Computed values

Within r2SCAN+rVV10, Sn3TeSe8 in R-3m (at 600 K) is found to have a cubic-to-harmonic force ratio in percent at classical thermal displacements of 25, a percent 4-phonon contribution to τ⁻¹ of heat-carrying phonons of 9 and a tunnelling contribution as a percentage of thermal conductivity of 12.